Computed values

crystal & space group & system & method & remark & result \\
\hline
SnIn$_4$Se$_7$ & P$\bar{3}$m1 & - & r²SCAN+rVV10 & - & lowest zone-center optical phonon frequency (negative if imaginary) -62.74 cm⁻¹ \\
CdZn$_5$SSe$_5$ & Pm & - & MACE-MPA-0+D3(BJ) (machine-learned potential) & - & average volume per atom 23.1 Å³/atom \\
YAgSe$_2$ & P2/m & - & DFT-HSE06 & - & m$_e$* 0.56 mₑ \\
Li$_4$OCl$_2$ & I4/mmm & - & DFT-PBEsol & - & average volume per atom 13.0 Å³/atom \\
Ga$_4$AlP$_3$Sb$_2$ & R3m & in the Ga$_4$AlAs$_3$Sb$_2$ lattice & PET-MAD-S 1.6 (machine-learned potential) & - & lowest zone-center optical phonon frequency (negative if imaginary) 44.12 cm⁻¹ \\
PdAs2 & C2/c & - & DFT (LDA) & doubtful: the gap is so narrow that the bands may be inverted & directional harmonic mean hole mass ⟨1/m$_h$*⟩⁻¹ 0.188 mₑ \\
TiZn$_2$Si & P4/mmm & - & PET-OMat-S (machine-learned potential) & - & lowest zone-center optical phonon frequency (negative if imaginary) 146.1 cm⁻¹ \\
RbLiCdTe$_2$ & I$\bar{4}$m2 & - & PET-MAD-S 1.6+D3(BJ) (machine-learned potential) & - & average volume per atom 31.3 Å³/atom \\